Compound	Case	Functional	Remark	Result
one silver atom incorporated on the nickel sublattice of NiSi at 1.6 Å below the Ni/Si-terminated (010) face	crystal axes b, a, c in order of increasing length	rev-vdW-DF2	this method missed its lab check on pure metals; metastable, as the impurity lies lower away from the site	Ag_Ni defect formation energy (μ_Ag from solid Ag, μ_Ni from ferromagnetic bulk Ni) 2.20 eV; ΔE_seg (this site minus the equivalent site at 5.0 Å depth) -0.11 eV
Ni-terminated δ-Ni2Si(100) with Sc substituted for one Ni atom 3.8 Å below the surface	crystal axes b, a, c in order of increasing length	RPBE on rescaled rev-vdW-DF2 geometries	the same calculation in rev-vdW-DF2 missed its lab check on pure metals; the clean slab may be magnetic; a whole plane shifted sideways, so it may depend on the slab's size	Sc_Ni defect formation energy (μ_Sc from solid Sc, μ_Ni from ferromagnetic bulk Ni) 0.80 eV
one Ag atom replacing one Sc atom 4.8 Å under the Sc-terminated (010) face of ScSi	axes c < a < b	rev-vdW-DF2	this method missed its lab check on pure metals	reaction energy ΔE for host + Ag(s) → Ag-substituted host + Sc(s) 2.52 eV
substitutional V on the W site in amorphous W36Si14N50	avg. over sites	PBEsol on r2SCAN geometries	not checked against measurements; a learned potential made the glass	E_f of the substitutional defect relative to bulk V and bulk W -1.21 eV
Sn substituted for a single top-layer atom at the (100) face of ferromagnetic Ni	-	RPBE on rescaled rev-vdW-DF2 geometries	the same calculation in rev-vdW-DF2 missed its lab check on pure metals	substitutional formation energy of Sn on the Ni site relative to α-Sn and ferromagnetic bulk Ni -1.56 eV; ΔE_seg (this site minus the equivalent site at 5.2 Å depth) -1.51 eV
substitutional Au on the Ti site in amorphous Ru50Ti50	avg. over sites	DFT-r2SCAN	not checked against measurements; a learned potential made the glass; only 1 site gave a value	E_f of the substitutional defect relative to bulk Au and bulk Ti 0.97 eV
Sc in place of one Ru atom in the top plane of the stepped Ru(10-15) surface	-	BEEF-vdW on rescaled rev-vdW-DF2 geometries	the same calculation in rev-vdW-DF2 missed its lab check on pure metals	reaction energy ΔE for host + Sc(s) → Sc-substituted host + Ru(s) -2.01 eV; ΔE_seg (this site minus the equivalent site at 3.9 Å depth) -1.40 eV
one Pd atom replacing one Si atom 0.4 Å under the Si-terminated (10-12) face of NbSi2	-	r2SCAN+rVV10 on rescaled rev-vdW-DF2 geometries	the same calculation in rev-vdW-DF2 missed its lab check on pure metals	reaction energy ΔE for host + Pd(s) → Pd-substituted host + Si(s) 0.70 eV; ΔE_seg (this site minus the equivalent site at 4.1 Å depth) -0.87 eV